First-principles data

When gaseous COF2⁻ (doublet, anion of: carbonyl fluoride) is calculated with ωB97X-D3(BJ), the ZPE is 0.293 eV. When Ge in place of one Si atom in the top plane of the Si/Ti-terminated C54-TiSi2(131) surface (axes a < b < c) is calculated with rev-vdW-DF2 (remark: this method missed its lab check on pure metals), the formation energy of substitutional Ge on the Si site (referenced to the elemental solids) is -0.18 eV and the energy of the impurity at this site relative to the same kind of site 4.6 Å deep (negative means more stable here) is -0.45 eV. We ran RPBE//rev-vdW-DF2 on the CCCH2CH(O)O* + O* → CCCHCH(O)O* + OH* step on the (110) surface of W and found that its energy barrier measured from the isolated adsorbed reactants is 2.33 eV. When an O atom (bonded to 1 Ga and 2 Zn; 3.77 Å from the defect) at interstitial H (charge +1; as a hydroxyl; nearest metals Ga at 2.5 Å, Zn at 2.6 Å, Zn at 2.6 Å, Ga at 2.7 Å and In at 2.7 Å) in amorphous 1:1:2 indium-gallium-zinc oxide is calculated with HSE06 on r²SCAN geometries (remark: such values missed their lab check; a learned potential made the glass), the ¹⁷O quadrupolar coupling constant C_Q is 5.09 MHz. We ran ωB97X-D3(BJ) on the gas-phase metathesis TaF5 + Al(N(CH3)2)3 → Ta(N(CH3)2)F4 + Al(N(CH3)2)2F and found that its Ta–F bond distance (reacting bond, first reactant) is 1.85 Å, its BO_Mayer(Ta–F) of the reacting bond in reactant 1 is 1.07, its net charge on the Ta atom in reactant 1 by Hirshfeld partitioning is 1.04 e, its second reactant's reacting Al–N bond length is 1.78 Å, its Mayer bond order (MBO) of the reactive Al–N bond in the second reactant is 1.11 and its Hirshfeld atomic charge q(Al) in the second reactant is 0.58 e. We ran HSE06 on r²SCAN geometries on an O atom (neighbours Ga at 1.84 Å (which has 5 O), Zn at 1.96 Å (4 O), In at 2.10 Å (5 O); 2.51 Å from the defect) at an O vacancy holding one H (charge -1; as H on metal; the missing O was bonded to 3 Ga; nearest metals In at 1.6 Å, Zn at 1.7 Å, In at 2.6 Å, Ga at 2.7 Å and Zn at 3.9 Å) in amorphous In-Ga-Zn oxide (In:Ga:Zn = 1:2:1) (remark: such values missed their lab check; a learned potential made the glass; metals trap two of the electrons, and in HSE06 such forms are almost never as stable as charge +1; the sign means little, as η is near 1) and found that its ¹⁷O quadrupolar coupling constant C_Q is 2.93 MHz and its quadrupolar asymmetry is 0.93. We ran DFT (r2SCAN) on a Cr-for-Si substitution (Cr_Si) in beta-silicon nitride (in its lowest form at each charge) (remark: the supercell may bias an open shell's anisotropy; not checked against measurements) and found that its biaxial strain coefficient of the formation energy ((001) plane, tensile strain positive) in charge state -1, Fermi energy at the valence-band maximum is -102 meV/%, its minimum ∂E_form/∂ε over orientations, uniaxial tension along [100] with lateral relaxation, charge state -1, Fermi level at E_v is -54 meV/% and its upper limit over orientations of the formation energy vs. tensile strain slope, uniaxial stress along [100], charge -1, Fermi energy at the valence band edge is -10 meV/%. When a Be-for-C substitution (Be_C) in 4H-silicon carbide (on the quasi-cubic site of C, net spin 3 μB at charge +1 and 2 μB at charge 0) is calculated with DFT (r2SCAN) (remark: one charge is never the lowest (negative U); the same atoms are lower as another defect; the spin is unsure; such energies were too low in their lab check), the vertical emission energy for radiative capture of an electron by the defect in charge state +1 is 1.44 eV, the E_opt (vertical), electron photoionization to the conduction band from charge 0 is 2.27 eV, the vertical luminescence energy for valence-band hole capture, initial defect charge 0 is 0.34 eV and the vertical optical ionization energy, hole to the valence band, initial charge state +1 is 1.17 eV. We ran RPBE at r²SCAN's lattice on a C-for-O substitution (C_O) in β-gallium oxide (charge -2, at a 4-fold site of O, Cs symmetry, local vibrational mode: the only one, mainly a stretch of Ga-C) (remark: its lab check passed, but had no case like this) and found that its ω_harm is 925 1/cm. When the gas-phase silylation Pt(CH3)2(cod) + SiH4 → Pt(SiH3)(CH3)(cod) + CH4 (cod: 1,5-cyclooctadiene) is calculated with transition-state theory with Eckart tunneling on ωB97M-V//ωB97X-D3(BJ) (remark: not checked against measurements), the log10 of the per-collision reaction probability at 100 °C in the high-pressure limit is -14.6, the log10 of the per-collision reaction probability at 200 °C in the high-pressure limit is -12.6, the log10 of the per-collision reaction probability at 300 °C in the high-pressure limit is -11.2 and the log10 of the per-collision reaction probability at 400 °C in the high-pressure limit is -10.2. We ran PBE0-D3(BJ) on gaseous Zr(NMe2)3(StBu) and found that its dipole moment μ is 2.44 D, its energy of the highest occupied molecular orbital is -5.95 eV, its calculated energy difference between the LUMO and the HOMO is 5.47 eV, its ZPE correction to the electronic energy is 964.9 kJ mol⁻¹, its molar entropy under standard conditions of pressure, 298 K is 672 J/(mol K) and its harmonic wavenumber of the strongest infrared band is 2970 1/cm. When an O atom (bonded to 3 In and 1 Zn; 4.00 Å from the defect) at an O vacancy (charge +2; the missing O was bonded to 2 In and 1 Ga; nearest metals In at 2.2 Å, In at 2.5 Å, Ga at 3.0 Å, Ga at 3.1 Å and In at 3.3 Å) in amorphous In-Ga-Zn oxide (In:Ga:Zn = 3:1:2) is calculated with HSE06 on r²SCAN geometries (remark: such values missed their lab check; a learned potential made the glass; includes a lasting rearrangement of the glass), the ¹⁷O quadrupolar coupling constant C_Q is 1.95 MHz. We ran r²SCAN+rVV10//rev-vdW-DF2 on Al(C2H5)2Cp adsorbed on Al-terminated θ-CuAl2(001) (remark: the same calculation in rev-vdW-DF2 missed its lab check) and found that its formation energy (against Al(C2H5)2Cp(g)) is -1.34 eV and its formation energy w.r.t. Al(s) + CH4(g) + H2(g) is 8.32 eV. When the gas-phase reaction Mg(NCO)2 → Mg(NCO) + NCO is calculated with PBE0-D3(BJ), the r(Mg-N), leaving ligand, reactant geometry is 1.861 Å, the total Mayer-Wiberg bond order to the leaving ligand is 0.30, the compliance-based force constant of the bond that breaks is 291 N/m, the Bader fragment charge of the leaving ligand before dissociation is -0.88 e and the electronic bond dissociation energy without fragment relaxation is 456 kJ mol⁻¹. When Sn on Si's site next to interstitial F in diamond cubic Si (Fd-3m) (charge 0, spin 1/2, about Cs symmetry, nucleus: F with 1 Si at 1.66 Å and 1 Sn at 2.20 Å, part of the defect, 2.2 Å from the atom with the most spin) is calculated with hybrid DFT (HSE06) (remark: this charge is never the stable one; probably depends on the cell's size), the N↑ − N↓ in the atom's Voronoi cell is 0.024 electrons, the integrated s spin density inside the atomic PAW sphere is 0.002 electrons and the N_p↑ − N_p↓ in the atom's PAW sphere is 0.002 electrons. When the reaction OH* + aniline → NHPh* + H2O (surface group's replacement) on hydroxylated monoclinic HfO2(-111) surface with terminal and bridging OH densities of 2.3 and 2.3 nm⁻², respectively (1.31 nm² cell) is calculated with RPBE//r²SCAN+rVV10 (remark: not checked against measurements; a higher saddle may lie on the way; the barrier may be largely the molecule's release from another site), the E_a (relative to the adsorbed state) is 0.92 eV, the ΔE‡ measured from the infinitely separated reactants is 0.53 eV, the barrier for the back reaction of the adsorbed products is 0.26 eV and the energetic span of the reaction path, desorption included (largest rise from any state to a later one) is 1.13 eV. We ran PBE0-D3(BJ)//ωB97X-D3(BJ) on the gas-phase electron-impact dissociative ionization e + SiH(CF3) → SiH⁺ + CF3 + 2e (remark: not checked against measurements) and found that its thermochemical threshold E_th(0 K) is 10.92 eV. When an isolated pair of neutral C and Zr atoms (lowest electronic state found, spin-unrestricted) is calculated with scalar-relativistic Hartree-Fock (remark: unlike r2SCAN's), the net number of unpaired electrons at 0.5 Å is 2, the net number of unpaired electrons at 0.6 Å is 2, the net number of unpaired electrons at 1.1 Å is 2 and the net number of unpaired electrons at 1.5 Å is 2. We ran DFT (r2SCAN) on a Ga atom (bonded to 4 O; to 5 O without the defect; 2.12 Å from the defect) at an O vacancy (charge 0; the missing O was bonded to 3 Ga; nearest metals Ga at 1.4 Å, Ga at 1.6 Å, Ga at 2.1 Å, Ga at 2.8 Å and Ga at 3.4 Å) in amorphous 1:4:1 indium-gallium-zinc oxide (remark: not checked against measurements; a learned potential made the glass; with the core hole its sign may differ) and found that its initial-state contribution to the Ga 1s binding energy shift from the average over Ga atoms in the defect-free film is 0.51 eV and its Ga 1s BE shift (initial state only, same atom, defective minus pristine) is 0.40 eV. We ran hybrid DFT (HSE06) on a Zn-on-In antisite (Zn_In) in InGaZnO4 (IGZO) (P2/m, no. 10) (Ga and Zn ordered in rows, charge 0, spin 1/2, on the In site with 6 O at a mean 2.19 Å, about C2h symmetry, nucleus: O with 1 Ga at 1.90 Å and 2 In at 2.16 Å, 2.82 Å from the atom with the most spin, mean of 2 alike) and found that its N_p↑ − N_p↓ in the atom's PAW sphere is -0.003 electrons. When wurtzite AlN with Mg on 16.7% of the cation sites and Ta on 8.33% of the cation sites (stress-free, one quasi-random Al36Mg8Ta4N48 cell, uniform polarization reversal through the layered hexagonal structure) is calculated with DFT (r2SCAN) (remark: not checked against measurements), the ferroelectric switching barrier is 143.4 meV per formula unit, the ΔE(reversed − initial), same dopant site occupancy is 6.6 meV per formula unit and the ferroelectric polarization P_s along c, half of the total reversal 2P_s is 127.2 μC/cm². When SiH(NMe2)3 adsorbed on bare NiSi(010), in the setting Pnma, whose b is the shortest axis (coverage 0.89 per nm², reacted: split into SiC6H18N3 (on Si) and H (on Ni), 1 Si-H bond opened) is calculated with r²SCAN+rVV10 (remark: not checked against measurements; the thin slab distorts; the surface is metastable, as it has a lower form; other products may be lower), the E_ads for reactive adsorption from the gas phase (negative if exothermic) is -2.07 eV. When the etch step (*Ge)(*GeH)(*Si)Si(OH) + H2O(g) + H2O(g) → (*GeH)(*Si)Si(OH)2 + *GeH + H2O(g) (H2O breaking the Si-Ge back bond, with a second H2O as the proton's relay) on Si0.5Ge0.5(100) with coadsorbed OH (on every dimer Si) and H (on every dimer Ge) in an alternating-side pattern along the row (at the Si that starts bonded to O at 1.66, Si at 2.36, Ge at 2.39 and Ge at 2.47 Å, whose 2.39 Å bond breaks, 1.22 nm² cell) is calculated with transition-state theory on r²SCAN+rVV10 (remark: this method missed its lab check on barriers; a higher saddle may lie on the way; a lower path may exist; one random arrangement of the alloy), the log base 10 of the per-second reaction rate constant of the adsorbed species at 25 °C is -15.0, the log base 10 of the per-second reaction rate constant of the adsorbed species at 250 °C is -3.9 and the log base 10 of the per-second reaction rate constant of the adsorbed species at 600 °C is 2.0. We ran optB88-vdW//rev-vdW-DF2 on the dissociation of adsorbed CH3CH2I into adsorbed CH2CH2I and H on CH2CHCH2-precovered Mo(110) (2.7 CH2CHCH2 per nm²) (1.12 nm² cell) (remark: the same calculation in rev-vdW-DF2 missed its lab check on clean surfaces' barriers; the barrier may be too high, as the path starts above the reactants' lowest state; any barrier to entering the layer is left out; the saddle is mainly another motion than the bond's breaking; further bonds break past the saddle) and found that its apparent activation energy relative to the gas-phase reactant is -0.82 eV. We ran transition-state theory on r²SCAN+rVV10 on one H2 molecule in a-BN (sp²) (at one cell's bottleneck, centred 1.6 Å from the nearest atom of the undisturbed glass, closest contact H to N 1.50 Å) (remark: not checked against measurements; the glass is a bond-switching model; for the intact gas, which may also react with the glass; the gas reacts beyond the saddle; uncertain by an order of magnitude or more; a real film may be far more permeable) and found that its log10 of that cell's dilute-gas permeability in mol/(m s Pa) at 25 °C is -53.5, its log10 of that cell's dilute-gas permeability in mol/(m s Pa) at 200 °C is -38.8 and its log10 of that cell's dilute-gas permeability in mol/(m s Pa) at 400 °C is -31.4. When the gas-phase dissociation SiOCl⁻ → SiO + Cl⁻ is calculated with ωB97M-V//ωB97X-D3(BJ) (remark: not checked against measurements), the dissociation energy D_0 is 1.40 eV. When the gas-phase reaction SnMe3(tBu) → SnHMe3 + Me2C=CH2 is calculated with transition-state theory on ωB97M(2)//PBE0-D3(BJ) (remark: not checked against measurements), the decadic logarithm of k∞ in s⁻¹ at a temperature of 200 °C is -24.0, the decadic logarithm of k∞ in s⁻¹ at a temperature of 300 °C is -17.4 and the decadic logarithm of k∞ in s⁻¹ at a temperature of 400 °C is -12.7. When the gas-phase silylation Ir(EtCp)(cod) + SiH4 → Ir(SiH3)(cod) + EtCpH (EtCpH: 1-ethylcyclopentadiene, cod: 1,5-cyclooctadiene) is calculated with PBE0-D3(BJ)//ωB97X-D3(BJ) (remark: not checked against measurements), the 298 K enthalpy of the transition structure for elementary step 2 of 2 on the singlet PES relative to infinitely separated reactants is 105.2 kJ mol⁻¹. When the reaction Zr(CH3NCH2)(N(CH3)2)* → Zr(N(CH3)2)* + CH3NCH2* on Si-terminated ZrSi2(021) (axes c < a < b) is calculated with RPBE//rev-vdW-DF2 (remark: this method puts whole depositions too far uphill), the ΔE_rxn (species adsorbed separately) is -0.06 eV. We ran ωB97M-V//ωB97X-D3(BJ) on the gas-phase dissociative ionization e⁻ + InMeF(dmp) → InMe(dmp) + F⁺ + 2 e⁻ (dmp: 3-dimethylaminopropyl) (remark: not checked against measurements) and found that its thermochemical threshold E_th(0 K) is 22.91 eV. When the gas-phase dissociative ionization e⁻ + ZrCpBr3 → ZrBr3⁺ + Cp + 2 e⁻ is calculated with B2GP-PLYP-D3(BJ)//ωB97X-D3(BJ) (remark: not checked against measurements), the thermochemical threshold E_th(0 K) is 12.08 eV. We ran r²SCAN+rVV10//rev-vdW-DF2 on solid Ir(C5H6ClO2)3 (C5H6ClO2 has SMILES CC(=O)C(Cl)=C(C)[O-]) (molecular crystal, space group C2/c, 2 formula units per primitive cell, hypothetical packing copied from the Fe analogue) (remark: the same calculation in rev-vdW-DF2 missed its lab check on differences between like compounds) and found that its static-lattice sublimation energy is 154.0 kJ mol⁻¹ and its approximate solid-to-gas enthalpy change at 298 K (static energy change − 2RT) is 149.0 kJ mol⁻¹.